| formula | system | method | remark | result |
|---|---|---|---|---|
| AlN(0001) fully covered by NH2 and NH3 in a 3:1 ratio, one per top Al site | tricarbonyl(cycloheptatriene)molybdenum adsorbed, 1.00 nm² cell, gas at 10 Pa | transition-state theory on rev-vdW-DF2//r2SCAN+rVV10 | not checked against measurements; the polar slab has an unscreened field | lg θeq for molecular adsorption at 250 °C, with no reactions considered -8.9 |
| oxygen vacancy in amorphous In–Ga–Zn–O (In:Ga:Zn = 1:3:2) | 168-atom sample no. 2, Fermi level at the conduction band minimum, against ½O2 | HSE06 (relaxed in HSE06) | a learned potential made the glass; not checked against measurements; corrected for the glass's own relaxation | formation energy of the energetically most favourable site, charge +2 2.61 eV |